Simulation summary

Cu2Ba2Si (R-3m, no. 166) by r2SCAN+rVV10 => electrons per atom (filled shells, Ba 5p) 6.0, band centre from the Fermi level (filled shells, Ba 5p) -14.45 eV, electrons per atom (filled shells, Cu 3d) 9.8, band centre from the Fermi level (filled shells, Cu 3d) -3.63 eV, electrons per atom (filled shells, Si 3p) 3.9, band centre from the Fermi level (filled shells, Si 3p) -3.19 eV
Pb3EuI8 (R-3m) by r2SCAN+rVV10 => mean Bader charge (Pb) 1.00 e, mean Bader charge (Eu) 1.46 e, mean Bader charge (I) -0.56 e